First-principles data

According to DFT (PBEsol), GaAl3InBP6 (Cm, monoclinic) has a CBM effective mass of 0.38 m₀.
At the HSE06+D3(BJ) level, a nanosheet of LuScS2Br2 (Pmm2, orthorhombic) (1 layer) shows a CBM effective mass of 1.02 m₀.
At the r2SCAN+rVV10 level, Na2ReI6 (P-31m, trigonal) (remark: not the ground state; doubtful) shows a CBM effective mass of 1.23 m₀.
According to rVV10, a nanosheet of PtOF2 (Pca2_1, orthorhombic) (2 layers) has a CBM effective mass of 2.76 m₀.
According to DFT (r2SCAN), CaMgGe (P4/nmm, tetragonal) (remark: doubtful) has a CBM effective mass of 0.27 m₀.
According to DFT (PBEsol), ordered Mg0.4Zn0.6Se0.8Te0.2 (R3m, rhombohedral) has a CBM effective mass of 0.11 m₀.
According to DFT (r2SCAN), K3Ag2AuAs2 (C2/m, monoclinic) has a CBM effective mass of 0.26 m₀.
At the DFT (r2SCAN) level, ordered LiBa0.5Sr0.5Sb (P-3m1, trigonal) shows a CBM effective mass of 0.40 m₀.
At the rVV10 level, ordered Hf0.4Zr0.6Se2 (C2/m, monoclinic) (remark: doubtful: the gap is so narrow that the bands may be inverted) shows a CBM effective mass of 0.49 m₀.
At the mBJ level, BaSrMgSi2O7 (P2_1, monoclinic) shows a CBM effective mass of 0.55 m₀.
At the WC level, Cs3SbTe3 (R3m, rhombohedral) shows a CBM effective mass of 0.49 m₀.
At the DFT (r2SCAN) level, ordered Al0.8In0.2As0.4Sb0.6 (Cm, monoclinic) shows a CBM effective mass of 0.11 m₀.
At the MS0 level, CsAsH (C2/m, monoclinic) shows a CBM effective mass of 0.51 m₀.
According to DFT (PBEsol), a sheet of In4AlGa3S6Se2 has a CBM effective mass of 0.24 m₀.
At the DFT (PBEsol) level, ordered In0.4Al0.6Sb (I-4m2, tetragonal) shows a CBM effective mass of 0.05 m₀.
At the HISS level, Cs2Cd2SPo2 (C2/m, monoclinic) shows a CBM effective mass of 0.19 m₀.
At the DFT (r2SCAN) level, Al2SnSe (I-42d, tetragonal) (remark: doubtful) shows a CBM effective mass of 0.11 m₀.
At the rVV10 level, ordered Hf0.75Ti0.25S1.25Se0.75 (Cm, monoclinic) shows a CBM effective mass of 0.65 m₀.
According to MS0, YHBrI (P-3m1) (remark: doubtful: differences from other cells or methods may come from unequal k-meshes, smearings or other settings) has a CBM effective mass of 0.97 m₀.
At the DFT (LDA) level, a sheet of Ge2O3 (R-3) (2 layers) shows a CBM effective mass of 1.57 m₀.
At the hybrid DFT (HSE06) level, ordered Sr0.5Ca0.5MoO4 (I-4, tetragonal) shows a CBM effective mass of 2.35 m₀.
According to r2SCAN+D3(BJ)-ATM, Ca2ZrO4 (Pbam, orthorhombic) has a CBM effective mass of 0.96 m₀.
At the DFT (PBEsol) level, CuAlSSe (Cc) shows a CBM effective mass of 0.16 m₀.
According to DFT (r2SCAN), ordered Hg0.2Zn0.8S0.6Te0.4 (Cm, monoclinic) has a CBM effective mass of 0.13 m₀.
At the vdW-DF2 level, La4SeS3O4 (Cm, monoclinic) shows a CBM effective mass of 0.55 m₀.
At the DFT (LDA) level, BaSrSnO4 (Cmc2_1, orthorhombic) shows a CBM effective mass of 0.40 m₀.
According to DFT (r2SCAN), Ce2S3O (Pn-3m) has a CBM effective mass of 3.10 m₀.
According to vdW-DF-C09, Tl2LiAgI2Cl2 (Pmm2, orthorhombic) has a CBM effective mass of 0.93 m₀.
According to DFT (r2SCAN), CsHg2GaTe4 (I222, orthorhombic) has a CBM effective mass of 0.25 m₀.
According to LDA (VWN), ordered PbS0.2Se0.8 (I4/m, tetragonal) (remark: doubtful: the gap is so narrow that the bands may be inverted) has a CBM effective mass of 0.11 m₀.
At the revTPSS level, CsTlO2 (R-3m, rhombohedral) shows a CBM effective mass of 0.28 m₀.
At the r2SCAN+rVV10 level, TlInF3 (I4/mmm) shows a CBM effective mass of 0.91 m₀.